Computed values

We ran vdW-DF-cx on Sc3Cu2Hg [P4/mmm] and found that its electronic density of states near the Fermi level (within about 0.2 eV) is 0.760 states/eV per atom.
When Mo4GeC2P [P-6m2] is calculated with SCAN+rVV10, the electronic density of states near the Fermi level (within about 0.2 eV) is 0.596 states/eV per atom.